First-principles data

Crystal  Space group  System  Method  Remark  Result
CsLaO$_{2}$  P6$_{3}$/mmc  -  r2SCANh  -  calculated minimum direct band gap 4.165 eV
ordered PbSe$_{0.6}$Te$_{0.4}$  Immm  -  SCAN+rVV10  -  calculated minimum direct band gap 0.470 eV
AgCu$_{5}$  P4/mmm  pressure: 5 GPa  HISS  -  N(E) within ~0.2 eV of E$_{F}$ 0.215 states/eV per atom
CsKOsO$_{4}$  I-4  -  MACE-MPA-0 (machine-learned potential)  without LO-TO splitting  top zone-centre optical mode 859 cm^-1
TaRh$_{2}$Al  I4/mmm  -  optPBE-vdW  -  in-plane ρ$_{0}$ × λ (⊥ c) 22.81 10⁻¹⁶ Ω m²; product of resistivity and electron mean free path along the c direction 12.16 10⁻¹⁶ Ω m²
Sr$_{3}$PbO$_{4}$  I4mm  -  DFT (LDA)  -  hole effective mass (harmonic mean over directions) 0.371 mₑ; ω$_{max}$(Γ) of the simulation cell 438.3 cm^-1
CaFeO4  I41/a  -  MS-PBEl  -  net magnetic moment μ 0.0 Bohr magnetons per atom
Hf3ZrSn2  P-4m2  -  hybrid DFT (HSE06)  -  lowest optical phonon frequency at Γ (imaginary shown as negative) 62.33 cm^-1
Sr$_{2}$BiTaO$_{6}$  R-3  -  optB88-vdW  -  ΔE$_{f}$ -2.9 eV/atom
ordered Mg$_{0.4}$Cd$_{0.6}$S  Imm2  (100) in-plane biaxial strain of +2%  DFT (PBEsol)  -  lowest optical phonon frequency at Γ (imaginary shown as negative) 43.30 cm^-1; orientationally averaged electronic relative permittivity ε$_{r}$,∞ 5.311; mean long-wavelength refractive index 2.305
Cu2InAlTe4  I-4  -  hybrid DFT (HSE06)  -  CBM effective mass 0.13 mₑ
CS$_{2}$  R-3c  pressure: 8 GPa  rVV10  -  lowest optical phonon frequency at Γ (imaginary shown as negative) 41.58 cm^-1
Ga2AlP3  I-4m2  -  r2SCAN0  -  calculated minimum direct band gap 3.359 eV
ScAgZnAl  F-43m  +1% biaxial strain in the (001) plane  MACE-MPA-0 (machine-learned potential)  -  cell volume per atom 17 A^3/atom
ordered Hf$_{0.75}$Ti$_{0.25}$RhAs  P-43m  -  DFT (PBEsol)  doubtful  static k value 24
BaPtAuIn  R3m  -  r2SCAN-L  -  N(E) within ~0.2 eV of E$_{F}$ 0.473 states/eV per atom; Fermi velocity averaged over the Fermi surface 6.454 10⁵ m/s
Ba$_{2}$CaAu  P4/mmm  in the Ba$_{2}$SrAu lattice  DFT (PBEsol)  -  electrical resistivity at 300 K 39 μΩ·cm
Ti$_{6}$SeO$_{5}$  P-62m  (10-10) in-plane biaxial strain of +2%  N12  -  E$_{strained}$ − E$_{unstrained}$ 10.64 meV/atom; mean in-plane stress σ$_{∥}$ (positive = tensile) 8.435 GPa
ordered Zn$_{0.25}$Cd$_{0.75}$S$_{0.5}$Te$_{0.5}$  Fmm2  -  DFT (r2SCAN)  doubtful  static k value 10
Ni$_{2}$CuAl$_{3}$  P-3m1  -  mBEEF  -  cell volume per atom 12 A^3/atom
Sb$_{4}$Se$_{3}$  R-3m  uniaxial strain ∥ [1-100]: +1%  HSE06+D3(BJ)  -  E$_{strained}$ − E$_{unstrained}$ 0.553 meV/atom; axial stress under uniaxial loading (tensile positive) 0.676 GPa
ordered SnTe$_{0.25}$Se$_{0.25}$S$_{1.5}$  R3m  -  optPBE-vdW  -  cell volume per atom 26 A^3/atom
HgTl$_{2}$PbCl$_{4}$  C2/m  -  PET-OMAD-S (machine-learned potential)  -  cell volume per atom 29 A^3/atom
BaLaTe$_{2}$  R-3m  biaxially strained by +2% in the (0001) plane, cell otherwise fixed  DFT (PBEsol)  without LO-TO splitting  top zone-centre optical mode 130 cm^-1